formula, case, method, remark, ΔETS (vs. separated reactants) [eV], activation energy Ea referenced to the adsorbed state [eV], "ΔETS, inhibited minus uninhibited surface, each at its best site [eV]"
clean Cu(111) surface, "reaction HfCp(NMe2)3 → Hf(C5H5)(NMe2)2* + NMe2* (HfCp(NMe2)3 = (cyclopentadienyl)tris(dimethylamido)hafnium) at a full inhibitor layer of butanethiol (bound by BuSH → C4H9S* + ½ H2; 6.1 per nm²), less one molecule per cell,, 1.48 nm² cell", optB88-vdW//r²SCAN+rVV10, "not checked against measurements; a surface atom is drawn up, over an unknown barrier; from a constrained structure, not a true saddle; its electronic state is in doubt", 2.75, 3.76, 3.15